formula  symmetry  method  remark  mixing enthalpy with respect to P$\bar{6}$2m RuSn$_8$ and P$\bar{6}$2m RuPb$_8$ [meV per atom]
RuSnPb$_7$  #174  r²SCAN+SOC  doubtful: the cell and its end members may not have kept one structure  32.10
RuSn5Pb3  P-62m  HISS  doubtful: the cell and its end members may not have kept one structure  -16.85